| Crystal | System | Theory | Remark | Result |
|---|---|---|---|---|
| the reaction AlCl3F* → AlCl2F* + Cl* on Al-terminated RuAl(100) | - | r2SCAN+rVV10//rev-vdW-DF2 | the same calculation in rev-vdW-DF2 missed its lab check | intrinsic activation energy of the surface step, from the adsorbed reactant 0.27 eV |
| the reaction CHNH2* → CNH2* + H* on Rh(111) | - | r2SCAN+rVV10//rev-vdW-DF2 | the same calculation in rev-vdW-DF2 missed its lab check; the slab's lower magnetic state isn't used | intrinsic activation energy of the surface step, from the adsorbed reactant 0.45 eV |
| SiH3N(CH3)2* → N(CH3)2* + SiH3* on W(110) | - | RPBE//rev-vdW-DF2 | it probably has a faster way to split | intrinsic activation energy of the surface step, from the adsorbed reactant 0.44 eV; ETS − E(gas-phase reactant) -1.61 eV |
| decomposition of surface-bound HCOOH to surface-bound COOH and hydrogen adatom on Mo(110) | - | optB88-vdW//rev-vdW-DF2 | the same calculation in rev-vdW-DF2 missed its lab check | intrinsic activation energy of the surface step, from the adsorbed reactant 0.49 eV; ETS − E(gas-phase reactant) -1.23 eV |
| decomposition of surface-bound CF3CHO to surface-bound CF3CO and hydrogen adatom on Ru(0001) | - | optB88-vdW//rev-vdW-DF2 | the same calculation in rev-vdW-DF2 missed its lab check | intrinsic activation energy of the surface step, from the adsorbed reactant 0.32 eV; ETS − E(gas-phase reactant) -1.30 eV |
| bond-breaking step that turns adsorbed C2H2 into adsorbed CHC plus hydrogen adatom on Al/Ni-terminated NiAl(110) | - | optB88-vdW//rev-vdW-DF2 | the same calculation in rev-vdW-DF2 missed its lab check | intrinsic activation energy of the surface step, from the adsorbed reactant 1.46 eV; ETS − E(gas-phase reactant) -0.60 eV |
| the reaction Ta(CH3CH(CH2)CH3)I4* → TaI4* + CH3CH(CH2)CH3* on Al-terminated Al3Ta(110) | - | r2SCAN+rVV10//rev-vdW-DF2 | the same calculation in rev-vdW-DF2 missed its lab check | intrinsic activation energy of the surface step, from the adsorbed reactant 0.17 eV |
| reaction ring-C6* → chain-C6* on Si-terminated MnP-type RhSi(011) (axes b < a < c) | chain-C6: a chain of bare carbon atoms, ring-C6: a ring of bare carbon atoms | optB88-vdW//rev-vdW-DF2 | the same calculation in rev-vdW-DF2 missed its lab check | intrinsic activation energy of the surface step, from the adsorbed reactant 0.64 eV |
| SiOC(CH3)(CHC(CH3)(O))(a) fragmentation to acac(a) + Si(a) on (111)-oriented iridium | acac: acetylacetonate | r2SCAN+rVV10//rev-vdW-DF2 | the same calculation in rev-vdW-DF2 missed its lab check | intrinsic activation energy of the surface step, from the adsorbed reactant 0.79 eV |
| MoO(HCl)(NH2)Cl_ads → MoO(NH2)Cl_ads + HCl_ads on Mo2N(001) (β phase, Mo/N surface termination) | - | RPBE//rev-vdW-DF2 | - | intrinsic activation energy of the surface step, from the adsorbed reactant 0.27 eV |
| the reaction SiHI2* → SiHI* + I* on Si-terminated IrSi(011) (axes b < a < c) | - | RPBE//rev-vdW-DF2 | - | intrinsic activation energy of the surface step, from the adsorbed reactant 0.10 eV |
| TiNI3* dissociation into TiI3* and N* on the N/Ti-terminated TiN(100) surface | - | r2SCAN+rVV10//rev-vdW-DF2 | the same calculation in rev-vdW-DF2 missed its lab check | intrinsic activation energy of the surface step, from the adsorbed reactant 3.24 eV |
| reaction SiCl2OCH(CH2N(CH3)2)(CH3)* → dmap* + SiCl2* on Ni/Si-terminated NiSi(010) (axes b < a < c) | dmap: 1-dimethylamino-2-propoxide | rev-vdW-DF2 | this method missed its lab check; the surface itself rearranges | intrinsic activation energy of the surface step, from the adsorbed reactant 0.61 eV |
| surface reaction SiH2OC(CH3)(CHC(CH3)(O))(ads) → acac(ads) + SiH2(ads) on CoSi2(111) with Si termination | acac: acetylacetonate | RPBE//rev-vdW-DF2 | - | intrinsic activation energy of the surface step, from the adsorbed reactant 0.71 eV |
| reaction Si2Cl6* → 2 SiCl3* on Si-terminated C49-TiSi2(021) (axes a < c < b) | - | RPBE//rev-vdW-DF2 | only an estimate, as no saddle converged; further bonds break past the saddle; the reactant is unbound in this method, so this means little | intrinsic activation energy of the surface step, from the adsorbed reactant 1.35 eV |
| SiHCH3 dissociation into CH3 and SiH on the Ni-terminated (100) surface of δ-Ni2Si (lattice axes b < a < c) | - | r2SCAN+rVV10//rev-vdW-DF2 | the same calculation in rev-vdW-DF2 missed its lab check | intrinsic activation energy of the surface step, from the adsorbed reactant 1.03 eV |